At the r²SCAN level, Fe$_{2}$Pd$_{4}$Au$_{3}$ (C2/m, monoclinic) shows an electrons per atom (filled shells, Fe 3d) of 6.4, a band centre from the Fermi level (filled shells, Fe 3d) of -3.62 eV, an electrons per atom (filled shells, Pd 4d) of 9.4, a band centre from the Fermi level (filled shells, Pd 4d) of -2.75 eV, an electrons per atom (filled shells, Au 5d) of 9.7 and a band centre from the Fermi level (filled shells, Au 5d) of -4.61 eV.